Computed values

Formula; Space group; Method; Result
Sr2MgZn4Si3; #115; r2SCAN; "electrons per atom (filled shells, Zn 3d) 10; band centre from the Fermi level (filled shells, Zn 3d) -7.69 eV; electrons per atom (filled shells, Si 3p) 4.1; band centre from the Fermi level (filled shells, Si 3p) -2.76 eV"
HfRh2Pt8; #12; r2SCAN; "electrons per atom (filled shells, Hf 5d) 2.9; band centre from the Fermi level (filled shells, Hf 5d) -3.86 eV; electrons per atom (filled shells, Rh 4d) 8.2; band centre from the Fermi level (filled shells, Rh 4d) -2.59 eV; electrons per atom (filled shells, Pt 5d) 8.9; band centre from the Fermi level (filled shells, Pt 5d) -3.55 eV"
Hf6FeSn2; P-62m; r2SCAN; "electrons per atom (filled shells, Hf 5d) 3.1; band centre from the Fermi level (filled shells, Hf 5d) -1.76 eV; electrons per atom (filled shells, Fe 3d) 6.8; band centre from the Fermi level (filled shells, Fe 3d) -2.03 eV; electrons per atom (filled shells, Sn 5s) 1.3; band centre from the Fermi level (filled shells, Sn 5s) -8.12 eV"
Cs2Ac2PaS6; #12; r2SCAN+rVV10; "electrons per atom (filled shells, Pa 5f) 1.8; band centre from the valence band top (filled shells, Pa 5f) -1.23 eV; electrons per atom (filled shells, S 3p) 4.7; band centre from the valence band top (filled shells, S 3p) -3.26 eV"
ZrFe4Ga8; #139; r2SCAN; "electrons per atom (filled shells, Ga 4p) 2.3; band centre from the Fermi level (filled shells, Ga 4p) -4.28 eV"
Rh(NH3)3Cl3; #11; r2SCAN+rVV10; "electrons per atom (filled shells, Rh 4d) 7.6; band centre from the valence band top (filled shells, Rh 4d) -1.72 eV; electrons per atom (filled shells, N 2p) 4.2; band centre from the valence band top (filled shells, N 2p) -6.42 eV; electrons per atom (filled shells, H 1s) 0.4; band centre from the valence band top (filled shells, H 1s) -7.28 eV"
BaLa(BO3)2; #148; r2SCAN; "electrons per atom (filled shells, Ba 5p) 5.9; band centre from the Fermi level (filled shells, Ba 5p) -10.56 eV; electrons per atom (filled shells, La 5d) 1.1; band centre from the Fermi level (filled shells, La 5d) -3.11 eV; electrons per atom (filled shells, La 4f) 0.2; band centre from the Fermi level (filled shells, La 4f) -2.01 eV"
K2Ba2NpO6; #12; r2SCAN+U; "electrons per atom (filled shells, Np 5f) 3.6; band centre from the valence band top (filled shells, Np 5f) -1.04 eV; electrons per atom (filled shells, O 2p) 4.9; band centre from the valence band top (filled shells, O 2p) -1.50 eV"
La2AgAu4Al3; #115; r2SCAN; "electrons per atom (filled shells, Au 5d) 9.6; band centre from the Fermi level (filled shells, Au 5d) -5.21 eV; electrons per atom (filled shells, Al 3p) 2.4; band centre from the Fermi level (filled shells, Al 3p) -2.88 eV"
CoSb3(PO4)6; #1; r2SCAN+U; "electrons per atom (filled shells, P 3p) 1.1; band centre from the valence band top (filled shells, P 3p) -5.39 eV; electrons per atom (filled shells, O 2p) 5.1; band centre from the valence band top (filled shells, O 2p) -3.04 eV"
BiCoSe2; R-3m; r2SCAN; "electrons per atom (filled shells, Se 4p) 4.4; band centre from the Fermi level (filled shells, Se 4p) -3.64 eV"
LaPt2GeSb; #11; r2SCAN; "electrons per atom (filled shells, La 5d) 2.2; band centre from the Fermi level (filled shells, La 5d) -2.71 eV; electrons per atom (filled shells, La 4f) 0.2; band centre from the Fermi level (filled shells, La 4f) -1.94 eV; electrons per atom (filled shells, Pt 5d) 9.0; band centre from the Fermi level (filled shells, Pt 5d) -3.82 eV"